First-principles data

| formula | method | remark | result |
|---|---|---|---|
| the gas-phase protolysis RuCl2(CO)3 + CH3OH → Ru(CH3O)Cl(CO)3 + HCl | PBE0-D3(BJ)//ωB97X-D3(BJ) (ωB97X-V for some structures) | the same calculation in ωB97M-V missed its lab check on activation energies; the saddle lies below the separated products | Δ‡H at 298 K (singlet PES, referenced to separated reactants) 28.8 kJ/mol |
| gas-phase abstraction WH2Cp2 + CF3 → WHCp2 + CHF3 | PBE0-D3(BJ)//ωB97X-D3(BJ) | the same calculation in ωB97M-V missed its lab check on activation energies; strong spin-orbit coupling is left out | activation enthalpy at 298 K relative to the separated reactants on the doublet surface -13.7 kJ/mol |